Simulation summary

rev-vdW-DF2 run on Ba3PbO4 (Amm2) (remark: doubtful: the cell and its end members may not have kept one structure) finished: energy of mixing ΔE_mix (reference states: PbO and BaO, both in space group Pbcm) = -35.04 meV per atom